Calculated properties

Q: What does transition-state theory on ωB97M-V//r²SCAN+rVV10 give for the reaction O-H* + Ru(EtCp)2 → O-Ru(EtCp)* + EtCpH (Ru(EtCp)2 = bis(ethylcyclopentadienyl)ruthenium) at a full inhibitor layer of (tert-butyl)(dimethylamino)dimethylsilane (bound by SiMe2(tBu)(NMe2) + H* → SiC6H15* + C2H7N; 0.7 per nm²) on methylated amorphous SiO2 (a model of SiOCH), with 2.8 Si-CH3 and 1.4 OH per nm² (1.45 nm² cell, gas at 10 Pa) (remark: not checked against measurements; one patch of a glass that a learned potential made; the slab may have a lower form; with estimated vibrations)?
A: The Arrhenius activation energy of the reaction from the adsorbed state at 250 °C is 2.77 eV, the log10[k(250 °C)/s⁻¹] for the adsorbed precursor state reacting is -13.5, the log10 kr (reverse reaction, kr in s⁻¹) at 250 °C is 6.8, the Arrhenius activation energy for product desorption into the gas phase at 250 °C is 1.23 eV, the lg(k_des/s⁻¹) for gaseous product desorption, T = 250 °C is 7.4 and the log10 of the probability of reaction per gas-surface collision at 250 °C is -24.0.

Q: What does r2SCAN give for a Zn atom (bonded to 4 O; 2.96 Å from the defect) at an O vacancy holding one H (charge -1; as H on metal; the missing O was bonded to 2 In and 1 Ga; nearest metals Ga at 1.7 Å, In at 2.6 Å, Ga at 3.2 Å, Zn at 3.3 Å and In at 3.5 Å) in amorphous InGaZnO4 with a low mass density of 4.75 g cm⁻³ (remark: such values missed their lab check; a learned potential made the glass; it may ionize in a larger cell; metals trap two of the electrons, and in HSE06 such forms are almost never as stable as charge +1)?
A: The ⁶⁷Zn NQCC (C_Q) is 15.7 MHz and the η (EFG) is 0.56.